compound; case; functional; remark; result
gaseous Si(CH2SiMe3)Cl3; name: trichloro(trimethylsilylmethyl)silane; G0W0@ωB97X-D3(BJ)//ωB97X-D3(BJ); not checked against measurements; "binding energy of occupied level 15 (counted from the highest, with levels of like energy grouped) 22.3 eV; binding energy of occupied level 16 (counted from the highest, with levels of like energy grouped) 23.4 eV; binding energy of occupied level 17 (counted from the highest, with levels of like energy grouped) 25.2 eV; binding energy of occupied level 18 (counted from the highest, with levels of like energy grouped) 26.2 eV"
gaseous 4-NCC6H4NH2; name: 4-aminobenzonitrile; G0W0@ωB97X-D3(BJ)//ωB97X-D3(BJ); not checked against measurements; "binding energy of occupied level 15 (counted from the highest, with levels of like energy grouped) 20.6 eV; binding energy of occupied level 16 (counted from the highest, with levels of like energy grouped) 20.8 eV; binding energy of occupied level 17 (counted from the highest, with levels of like energy grouped) 24.1 eV; binding energy of occupied level 18 (counted from the highest, with levels of like energy grouped) 26.7 eV; binding energy of occupied level 19 (counted from the highest, with levels of like energy grouped) 27.9 eV; binding energy of occupied level 20 (counted from the highest, with levels of like energy grouped) 29.2 eV"
gaseous AsMe2(OtBu); name: (tert-butoxy)dimethylarsine; G0W0@ωB97X-D3(BJ)//ωB97X-D3(BJ); not checked against measurements; "binding energy of occupied level 15 (counted from the highest, with levels of like energy grouped) 22.3 eV; binding energy of occupied level 16 (counted from the highest, with levels of like energy grouped) 23.2 eV; binding energy of occupied level 17 (counted from the highest, with levels of like energy grouped) 24.8 eV; binding energy of occupied level 18 (counted from the highest, with levels of like energy grouped) 30.2 eV"